DFT results

At the SevenNet-0 (machine-learned potential) level, YSc2InN4 (space group Pmm2) shows a bulk modulus K of 178 GPa.
According to PET-MAD-S 1.6 (machine-learned potential), TlAlCl2F4 (space group C2/m) has a bulk modulus K of 34 GPa.
According to PBEsol, BaAuSiGe2 (space group I4mm) has a bulk modulus K of 79 GPa.
At the PET-OMat-S (machine-learned potential) level, Fe6Ir2RhAu3 (space group C2/m) shows a bulk modulus K of 161 GPa.
At the HSE06 level, Al4AsTe3 (space group I4/mmm) shows a bulk modulus K of 67 GPa.
At the HSE06 level, VPd2Ni2 (space group C2/m) shows a bulk modulus K of 196 GPa.
According to PBEsol, CsRb2RhF6 (space group R-3) has a bulk modulus K of 30 GPa.
At the PBEsol level, ZnScGaSe2STe (space group P1) shows a bulk modulus K of 28 GPa.
According to rVV10, V4I3Br5 (space group Cm) (remark: not the ground state) has a bulk modulus K of 25 GPa.
According to PBEsol, Be2Zn5S5Te2 (space group R3m) has a bulk modulus K of 70 GPa.
According to MACE-MPA-0+D3(BJ) (machine-learned potential), SrMgTi2O6 (space group Fm-3m) has a bulk modulus K of 186 GPa.
According to HSE06, K2TiH6 (space group P-62m) has a bulk modulus K of 42 GPa.